Calculated properties

Calculations on rhombohedral GaRhSrBa (R3m) with r2SCAN+rVV10 yield a mean Bader charge (Ba) of 0.92 e, a mean Bader charge (Sr) of 0.81 e, a mean Bader charge (Rh) of -1.45 e and a mean Bader charge (Ga) of -0.28 e.
With DFT (r2SCAN), we obtain for hexagonal Tl3Tm5 (P6_3/mcm) a mean Bader charge (Tm) of 1.27 e and a mean Bader charge (Tl) of -2.12 e.
With DFT (r2SCAN), we obtain for tetragonal Au7Sr2Ge (P-4m2) a mean Bader charge (Sr) of 1.49 e, a mean Bader charge (Au) of -0.46 e and a mean Bader charge (Ge) of 0.26 e.
With r2SCAN+rVV10, we obtain for monoclinic Bi2PtSr2 (C2/m) a mean Bader charge (Sr) of 1.36 e, a mean Bader charge (Pt) of -1.30 e and a mean Bader charge (Bi) of -0.71 e.
Calculations on triclinic V5BiO10 (P1) with r2SCAN+U yield a mean Bader charge (Bi) of 1.41 e, a mean Bader charge (V) of 2.11 e and a mean Bader charge (O) of -1.20 e.
With r2SCAN+rVV10, we obtain for monoclinic CdBa2Cl6 (P2_1/c) a mean Bader charge (Ba) of 1.63 e, a mean Bader charge (Cd) of 1.18 e and a mean Bader charge (Cl) of -0.74 e.
With r2SCAN+rVV10, we obtain for orthorhombic AuCeKS3 (Cmcm) a mean Bader charge (K) of 0.83 e, a mean Bader charge (Ce) of 1.93 e, a mean Bader charge (Au) of -0.01 e and a mean Bader charge (S) of -0.92 e.
Calculations on monoclinic RhLaGe (P2_1/c) with DFT (r2SCAN) yield a mean Bader charge (La) of 1.47 e, a mean Bader charge (Rh) of -1.04 e and a mean Bader charge (Ge) of -0.44 e.
With DFT (r2SCAN), we obtain for Rb2BiPaO6 (Fm-3m) a mean Bader charge (Rb) of 0.84 e, a mean Bader charge (Bi) of 2.59 e, a mean Bader charge (Pa) of 2.96 e and a mean Bader charge (O) of -1.21 e.
Calculations on tetragonal Al2PtNi (P4/mmm) with DFT (r2SCAN) yield a mean Bader charge (Ni) of -1.10 e, a mean Bader charge (Pt) of -2.90 e and a mean Bader charge (Al) of 2.00 e.
Calculations on rhombohedral Ca2KAtO6 (R3) with DFT (r2SCAN) yield a mean Bader charge (K) of 0.85 e, a mean Bader charge (Ca) of 1.62 e, a mean Bader charge (At) of 3.28 e and a mean Bader charge (O) of -1.23 e.
With r2SCAN+rVV10, we obtain for PdSeBr3 (C2/c) a mean Bader charge (Pd) of 0.43 e, a mean Bader charge (Se) of 0.38 e and a mean Bader charge (Br) of -0.27 e.
Calculations on monoclinic MnMgK2Br6 (P2_1/c) with r2SCAN+U+rVV10 yield a mean Bader charge (K) of 0.85 e, a mean Bader charge (Mg) of 1.72 e, a mean Bader charge (Mn) of 1.38 e and a mean Bader charge (Br) of -0.80 e.
With DFT (r2SCAN), we obtain for monoclinic Al6Sr7Na2F34 (C2/m) a mean Bader charge (Na) of 0.90 e, a mean Bader charge (Sr) of 1.76 e, a mean Bader charge (Al) of 2.64 e and a mean Bader charge (F) of -0.88 e.
With r2SCAN+rVV10, we obtain for LiAgYCl5 (C2/c) a mean Bader charge (Li) of 0.91 e, a mean Bader charge (Ag) of 0.60 e, a mean Bader charge (Y) of 2.19 e and a mean Bader charge (Cl) of -0.74 e.
With DFT (r2SCAN), we obtain for tetragonal Pt3Pd (I4/mmm) a mean Bader charge (Pd) of 0.17 e and a mean Bader charge (Pt) of -0.06 e.
With DFT (r2SCAN), we obtain for tetragonal AlZrSc (I4mm) a mean Bader charge (Sc) of 1.19 e, a mean Bader charge (Zr) of 0.01 e and a mean Bader charge (Al) of -1.20 e.
With DFT (r2SCAN), we obtain for tetragonal BiCu2Y2 (P4/mbm) a mean Bader charge (Y) of 1.60 e, a mean Bader charge (Cu) of -1.08 e and a mean Bader charge (Bi) of -1.04 e.
With DFT (r2SCAN), we obtain for Pd5Pt6Au (Immm) a mean Bader charge (Pd) of 0.15 e, a mean Bader charge (Pt) of -0.12 e and a mean Bader charge (Au) of -0.01 e.
With DFT (r2SCAN), we obtain for triclinic AuGd3O6 (P-1) a mean Bader charge (Gd) of 2.15 e, a mean Bader charge (Au) of 1.11 e and a mean Bader charge (O) of -1.26 e.
With DFT (r2SCAN), we obtain for orthorhombic Sn4ZnRb3 (Pmmn) a mean Bader charge (Rb) of 0.74 e, a mean Bader charge (Zn) of -0.19 e and a mean Bader charge (Sn) of -0.51 e.
With r2SCAN+rVV10, we obtain for cubic copper tantalum telluride (P-43m) a mean Bader charge (Cu) of 0.13 e, a mean Bader charge (Ta) of 1.38 e and a mean Bader charge (Te) of -0.44 e.
Calculations on rhombohedral Al3PdMg2 (R-3m) with DFT (r2SCAN) yield a mean Bader charge (Mg) of 1.58 e, a mean Bader charge (Pd) of -2.87 e and a mean Bader charge (Al) of -0.09 e.
With DFT (r2SCAN), we obtain for orthorhombic IrMgSr (Pnma) a mean Bader charge (Sr) of 1.25 e, a mean Bader charge (Mg) of 1.44 e and a mean Bader charge (Ir) of -2.70 e.
With r2SCAN+rVV10, we obtain for monoclinic CeLa2Cs3Se6 (C2/m) a mean Bader charge (Cs) of 0.77 e, a mean Bader charge (La) of 1.86 e, a mean Bader charge (Ce) of 1.82 e and a mean Bader charge (Se) of -1.31 e.
Calculations on tetragonal GaFeMnCr (I-4m2) with DFT (r2SCAN) yield a mean Bader charge (Cr) of 0.45 e, a mean Bader charge (Mn) of 0.18 e, a mean Bader charge (Fe) of -0.21 e and a mean Bader charge (Ga) of -0.42 e.
With DFT (r2SCAN), we obtain for cubic AuNi4Mg (F-43m) a mean Bader charge (Mg) of 1.64 e, a mean Bader charge (Ni) of -0.23 e and a mean Bader charge (Au) of -0.74 e.
With DFT (r2SCAN), we obtain for rhombohedral V9ZrHf2 (R-3m) a mean Bader charge (Hf) of 1.02 e, a mean Bader charge (Zr) of 1.43 e and a mean Bader charge (V) of -0.39 e.
Calculations on orthorhombic ScEuO3 with DFT (r2SCAN) yield a mean Bader charge (Eu) of 2.06 e, a mean Bader charge (Sc) of 2.08 e and a mean Bader charge (O) of -1.38 e.
With DFT (r2SCAN), we obtain for YMgAg (Pnma) a mean Bader charge (Y) of 1.50 e, a mean Bader charge (Mg) of 1.30 e and a mean Bader charge (Ag) of -2.80 e.
With DFT (r2SCAN), we obtain for rhombohedral MgAg4O6 (R-3m) a mean Bader charge (Ag) of 1.05 e, a mean Bader charge (Mg) of 1.75 e and a mean Bader charge (O) of -0.99 e.
Calculations on Sr2GaBr (P21/m) with r2SCAN+rVV10 yield a mean Bader charge (Sr) of 1.32 e, a mean Bader charge (Ga) of -1.70 e and a mean Bader charge (Br) of -0.93 e.